| Compound | Symmetry | Theory | Result |
|---|---|---|---|
| MnCoCuGa | F-43m | r2SCAN | states at the Fermi level 0.39 per eV per atom |
| Cu2MnGaSe4 | I-4 | r²SCAN+SOC | magnetic anisotropy constant -0.12 MJ/m³; magnetic anisotropy energy -0.13 meV per magnetic atom; spin magnetisation 0.26 T |
| PaRuRh2H | P4/mmm | HSE06 | calculated band gap 0.0 eV |
| KCo2In9 | P6/mmm | r2SCAN | permittivity at 633 nm (ε1) -3.2; permittivity at 633 nm (ε2) 33 |